DFT results

formula & case & functional & remark & E$_{diss}$ at 0 K [eV] \\
\hline
gas-phase dissociation Zr(OMe)4(NCMe)⁺ → Zr(OMe)4⁺ + MeCN & NCMe: acetonitrile & ωB97M-V//ωB97X-D3(BJ) & not checked against measurements & 1.44 \\